{"compound": "GeSe in non-crystalline form", "system": "reaction Ge-Se + H2O → Ge-OH + H-Se of one molecule with one Ge-Se bond, at one 2.37 Å bond picked as typical, with the attacked Ge bonded to 2 Se and 2 Ge, and the leaving Se to 2 Ge at an angle of 107° to the bond, in the product", "method": "r2SCAN+rVV10", "remark": "a learned potential made the glass", "distance from the attacked Ge to the leaving Se [Å]": 3.51, "distance from the attacked Ge to the molecule's O [Å]": 1.83, "distance from the molecule's O to the transferred H [Å]": 4.15, "distance from the leaving Se to the transferred H [Å]": 1.48}